Calculated properties

Ba2Cu3S5 (Cmmm), +1% (001) biaxial strain by N12 → mean atomic volume 23.5 Å3/atom
B2Ga2InP5 (R3m), at a pressure of 1.5 GPa by vdW-DF2 → theoretical band gap Eg 0.43 eV
Br2ClY (P1), in the ScBr2Cl lattice by r²SCAN+D3(BJ) → lowest ω_opt(Γ) (< 0 if imaginary) 53.00 cm⁻¹
TiGeO4 (I-4m2), -3.6% biaxial strain in the (110) plane by SG4 → lowest ω_opt(Γ) (< 0 if imaginary) 168.4 cm⁻¹, mean clamped-ion dielectric constant 5.294, zero-frequency electronic refractive index (directional average) 2.301
Y4In2O9 (Cm) by DFT (LDA) (remark: doubtful: it includes the strain energy of another functional's geometry) → heat of formation -3.23 eV atom⁻¹
ordered K0.5Li0.5F (C2/m) by DFT-PBEsol → heat of formation -2.74 eV atom⁻¹
HfZrAu2 (P4mm) by r²SCAN+SOC → heat of formation -0.62 eV atom⁻¹
GaMn (P213), in the MnSi lattice by DFT (LDA) → magnetization M 0.99 μ_B/atom
Mo5Ta (Cmmm), at a pressure of 5 GPa by DFT-HSE06 → mean atomic volume 15.5 Å3/atom
O2Si (P6322) by N12 → mean clamped-ion dielectric constant 2.022, zero-frequency electronic refractive index (directional average) 1.422, linear birefringence (e-ray index minus o-ray index) 0.003; vs observed: O2Si (amorphous): electronic permittivity 2.098 (extrapolated from visible refractive index, refractive index dispersion); O2Si (quartz (amethyst), P3121): size of the birefringence 0.009 (single crystal); O2Si (tridymite): refractive index 1.47 (at 589 nm)
ordered Mg0.5Zn0.5Se (R3m) by mBJ → theoretical Eg (direct) 3.062 eV
F4Tl2V (I4/mmm) by PBEsol+SOC → magnetization M 0.41 μ_B/atom
KLi2LaP2 (P-3m1) by LDA (VWN) → conduction-band effective mass 0.93 m_e
Li2O4SrTi (I-42m) by MACE-MPA-0 (machine-learned potential) → lowest ω_opt(Γ) (< 0 if imaginary) 142.5 cm⁻¹
HfS5SeZr2 (P3m1) by rev-vdW-DF2 → conduction-band effective mass 0.58 m_e
V3Co (Pm-3n) by DFT-r2SCAN → electrical resistivity at 300 K 22.4 micro-ohm cm
ordered Mg0.6Zn0.4Se (I-4m2) by DFT-PBEsol → c13 45.73 GPa, c33 71.80 GPa, c44 25.11 GPa, Poisson's ratio (Hill) 0.342, longitudinal sound speed in the polycrystalline material 4.422 km s⁻¹, shear sound speed (polycrystalline) 2.169 km s⁻¹
scheelite LuNbO4 (I41/a), +0.5% biaxial strain in the (001) plane by PET-MAD-S 1.6 (machine-learned potential) → mean atomic volume 11.9 Å3/atom
Ag3Cu2Mg3 (P-62m) by DFT-r2SCAN → theoretical band gap Eg 0.00 eV
ordered InSe0.75S0.25 (Cm) by DFT (LDA) → mean atomic volume 27.1 Å3/atom
CoFe3Mn2 (P4/mmm) by DFT-PBEsol (remark: doubtful; without LO-TO splitting) → maximum zone-center phonon frequency (no LO-TO splitting) 280 cm⁻¹
Ag2FrRbSeTe (C2/m) by DFT-PBEsol → mean atomic volume 32.8 Å3/atom
LuO6SbSn (P312) by DFT (LDA) (remark: doubtful: it includes the strain energy of another functional's geometry) → heat of formation -2.46 eV atom⁻¹
Ag2Pt5 (I4/mmm) by DFT-PBEsol → mean atomic volume 15.4 Å3/atom